Computed values

crystal	space group	functional	volume [Å³/atom]
K4VCl6	P4/mnc	r2SCAN+U+rVV10	27
Hf2RuZn	P4/mmm	DFT-r2SCAN	17
GdZnIn	P63/mmc	DFT-r2SCAN	23
GeTeSe	C2/m	r2SCAN+rVV10	29
VWSn	I4/mmm	DFT-r2SCAN	18
ErHBr2	R3m	r2SCAN+rVV10	21
CoSnF4	C2	r2SCAN+U	15
Mg(NO3)2	Pca21	DFT-r2SCAN	12